When PdNi3Si4 (Pm) is calculated with PBE, the mean distance from the Pd site to its 6 nearest neighbours is 2.477 Å.
When Ti7PdSi8 (Pm) is calculated with PBEsol, the mean distance from the Pd site to its 6 nearest neighbours is 2.569 Å.
We ran r2SCAN+rVV10 on PdMoTe4 (P2/m) and found that its mean distance from the Pd site to its 6 nearest neighbours is 2.728 Å.
We ran rev-vdW-DF2 on PdReS4 (P2/m) and found that its mean distance from the Pd site to its 6 nearest neighbours is 2.430 Å.
We ran PBEsol on K2CoPdF6 (P4/mmm) (on the lattice of K2CoNiF6) (remark: doubtful: a missing or small moment may come from starting with too little spin, or none) and found that its mean distance from the Pd site to its 6 nearest neighbours is 2.010 Å.